Simulation summary

the first intermediate in the aqueous cleavage of the Ge-Ge bond of Ge(OH)2-Ge on an edge of a ten-atom cage cut from germanium and capped with H, as on a (100) face (a cluster model of germanium) by HF2⁻, 3 further explicit waters, etchant at 1 mol/L, associative path; at this point: adduct by ωB97M-V/SMD//B3LYP-D4 => Wiberg bond index of the Ge–Ge bond to the leaving group 0.92, intrinsic atomic orbital (IAO) charge on the Ge center 0.98 e, IAO partial charge of the leaving germanium atom 0.02 e, WBI(Ge–F, new bond) 0.45
the intermediate in the aqueous oxidation of the Ge-Ge bond of GeH(OH)2-GeH3 (a cluster model of germanium) by H2O2 with F⁻, 3 further explicit waters, etchant at 1 mol/L, its parts already together, multistep oxidation; at this point: adduct by ωB97M-V/SMD//B3LYP-D4 => Wiberg bond index of the Ge–Ge bond to the leaving group 0.92, intrinsic atomic orbital (IAO) charge on the Ge center 1.02 e, IAO partial charge of the leaving germanium atom 0.24 e
second transition state in the aqueous cleavage of the Ge-Ge bond of GeH(OH)2-GeH3 (a cluster model of germanium) by OH⁻ with N(CH3)4⁺, 3 further explicit waters, etchant at 1 mol/L, its parts already together, associative path; at this point: Ge-Ge breaks by ωB97M-V/SMD//B3LYP-D4 => Wiberg bond index of the Ge–Ge bond to the leaving group 0.18, intrinsic atomic orbital (IAO) charge on the Ge center 1.43 e, IAO partial charge of the leaving germanium atom -0.38 e
the first intermediate in the aqueous cleavage of the Ge-Ge bond of GeH2(GeH3)-GeH3 (a cluster model of germanium) by F⁻, 2 further explicit waters, etchant at 1 mol/L, direct path with no adduct; at this point: with the bond broken and a new group on the center by ωB97M-V/SMD//B3LYP-D4 => Wiberg bond index of the Ge–Ge bond to the leaving group 0.12, intrinsic atomic orbital (IAO) charge on the Ge center 0.63 e, IAO partial charge of the leaving germanium atom -0.30 e, WBI(Ge–F, new bond) 0.43
TS2 for aqueous cleavage of the Ge-Ge bond of GeH<sub>2</sub>(GeH<sub>3</sub>)-GeH<sub>3</sub> (germanium cluster model) by HF<sub>2</sub>⁻, 4 further explicit waters, etchant at 1 mol/L, direct path with no adduct; at this point: H transfer by ωB97M-V/SMD//B3LYP-D4 (remark: the vibrations don't confirm a saddle) => Wiberg bond index of the Ge–Ge bond to the leaving group 0.05, intrinsic atomic orbital (IAO) charge on the Ge center 0.70 e, IAO partial charge of the leaving germanium atom -0.18 e